Calculated properties

| formula | symmetry | functional | energy relative to the ordered I41md structure [meV per atom] |
|---|---|---|---|
| ZrSnO4 | Pmm2 | DFT-PBEsol | -13.47 |